First-principles data

## Ta4Ru (space group R-3m)
r2SCAN results
energy of formation: -0.23 eV per atom

## Pd7BiAs2 (space group I4/mmm, #139)
r2SCAN results
energy of formation: -0.33 eV per atom